First-principles data

compound & case & functional & d(Si–Si) at the TS (bond formed) [Å] & transition-state interatomic distance of the Cl–Si bond made in the reaction [Å] & transition-state interatomic distance of the Si–Cl bond broken in the reaction [Å] & lower bound on the imaginary frequency of the transition state [cm^-1] \\
\hline
otherwise hydrogen-covered silicon (001)-(2×1) surface with SB steps in the rebonded configuration & reaction SiH2Cl2(g) → SiH2Cl* + Cl* (dissociative adsorption) at two neighbouring rebonded atoms at a step's foot (bare Si and bare Si), periodic surface cell, 4.73 nm² & r2SCAN+rVV10 & 2.98 & 2.38 & 2.18 & 49 \\